Computed values

## Li$_3$Zn$_5$Ag$_6$ (Amm2, No. 38)
AM05 results
remark: doubtful: it includes the strain energy of another functional's geometry
energy of mixing ΔE$_{mix}$ (reference states: Li$_4$Ag$_3$ and Zn$_4$Ag$_3$, both in space group I4/mmm): -43.33 meV per atom